Calculated properties

We ran DFT-HSE06 on a 2D slab of monoclinic FeTa$_2$S$_6$ [C2/m] (2-layer) and found that its net magnetic moment is 0.22 μB/atom.
We ran DFT-r2SCAN on a (010) slab of orthorhombic Fe$_5$NiAl$_6$ [Cmmm] (6.0 Å thick film) and found that its net magnetic moment is 0.92 μB/atom.
We ran SCAN on MgCoNi2N [P4/mmm] and found that its net magnetic moment is 0.39 μB/atom.
We ran DFT-PBEsol on a (10-10) slab of hexagonal Cr$_3$Fe$_3$GeAs$_2$ [P-62m] (15.3 Å thick film) and found that its net magnetic moment is 0.85 μB/atom.
We ran PBEsol+SOC on monoclinic Fe$_4$Pt$_2$Pd$_3$ [C2/m] and found that its net magnetic moment is 1.51 μB/atom.
We ran DFT-r2SCAN on a (001) slab of monoclinic potassium hexabromoosmate(IV) [C2/m] (17.8 Å thick film) and found that its net magnetic moment is 0.22 μB/atom.
We ran HSE03 on a (111) film of EuPd3 (about 7 Å thick, with Y for the outermost Eu) and found that its net magnetic moment is 0.51 μB/atom.
We ran DFT-r2SCAN on a (001) slab of orthorhombic CrPd$_5$Au$_6$ [Immm] (17.9 Å thick film) (remark: not the ground state) and found that its net magnetic moment is 0.34 μB/atom.
We ran DFT-PBEsol on orthorhombic RuNi$_5$ [Pmmn] and found that its net magnetic moment is 0.43 μB/atom.
We ran DFT-r2SCAN on a (001) slab of orthorhombic Ti$_5$VIr$_6$ [Immm] (12.1 Å thick film) and found that its net magnetic moment is 0.19 μB/atom.
When a (11-20) film of LaFe2Si (about 8 Å thick (on the ordered crystal's own axes)) is calculated with DFT-r2SCAN, the net magnetic moment is 1.05 μB/atom.
When tetragonal NaPrO$_2$ [I4$_1$/amd] is calculated with r²SCAN+SOC, the net magnetic moment is 0.50 μB/atom.
We ran DFT-PBEsol on Ni4Au2Ag3 [C2/m] and found that its net magnetic moment is 0.09 μB/atom.
When a (010) slab of orthorhombic Fe$_2$HfSi$_2$ [Pbcm] (13.9 Å thick film) is calculated with DFT-PBEsol (remark: doubtful), the net magnetic moment is 0.19 μB/atom.
We ran DFT-r2SCAN on a (110) slab of cubic Sc$_2$CoGa [Fm-3m] (6.8 Å thick film) (remark: not the ground state) and found that its net magnetic moment is 0.24 μB/atom.
We ran r²SCAN+D3(BJ) on the (001) surface of IrIn2O6 [P42/mnm] (19.7 Å film) and found that its net magnetic moment is 0.22 μB/atom.
We ran DFT-r2SCAN on monoclinic Mn$_2$Pd$_3$Ag$_5$Au [Cm] and found that its net magnetic moment is 0.83 μB/atom.
We ran DFT-r2SCAN on ThCr2Si2-type ErFe2Ge2 [I4/mmm] and found that its net magnetic moment is 1.47 μB/atom.
When orthorhombic Ag$_2$NiGaF$_8$ [Cmmm] is calculated with DFT-PBEsol, the net magnetic moment is 0.10 μB/atom.
We ran BLYP on a (100) slab of tetragonal SrMnSb$_2$ [P4/nmm] (4.4 Å thick film) (remark: not the ground state) and found that its net magnetic moment is 0.92 μB/atom.
When trigonal chromium selenide bromide [P3m1] is calculated with rVV10+SOC, the net magnetic moment is 1.00 μB/atom.
We ran DFT-r2SCAN on a (100) slab of tetragonal CaMnSb$_2$ [P4/nmm] (8.6 Å thick film) (remark: not the ground state) and found that its net magnetic moment is 0.81 μB/atom.
We ran r²SCAN+rVV10 on tetragonal CrCu$_8$ [I4/mmm] and found that its net magnetic moment is 0.47 μB/atom.
When tetragonal NpPd$_2$Si$_2$ [I4/mmm] is calculated with DFT-r2SCAN (remark: not the ground state), the net magnetic moment is 0.79 μB/atom.
When a (100) slab of tetragonal Cs$_2$MoOBr$_5$ [I4mm] (7.5 Å thick film) is calculated with DFT-HSE06, the net magnetic moment is 0.11 μB/atom.
When the (100) surface of Ir2Co4Pt [Imm2] (5.2 Å film) is calculated with DFT-PBEsol, the net magnetic moment is 1.12 μB/atom.
We ran HISS on HfNbTi2O8 [Cmmm] and found that its net magnetic moment is 0.08 μB/atom.
We ran DFT-HSE06 on a (110)-cut slab of vanadium(IV) oxide (~13 Å thick) and found that its net magnetic moment is 0.33 μB/atom.
We ran DFT-PBEsol on a (100) slab of orthorhombic FePtCu [Imm2] (4.0 Å thick film) and found that its net magnetic moment is 1.20 μB/atom.
When tetragonal MnGaAl$_2$ [I4/mmm] is calculated with SOGGA, the net magnetic moment is 0.48 μB/atom.
When DyAu2Al2 [P4/nmm] is calculated with PBEsol+U, the net magnetic moment is 0.90 μB/atom.
When a (001) slab of orthorhombic Ni$_5$Si [Pmmn] (9.8 Å thick film) is calculated with WC, the net magnetic moment is 0.16 μB/atom.